DFT results

monoclinic AgGeAs [C2]
functional: r2SCAN+rVV10
net magnetic moment: 0.00 μB/atom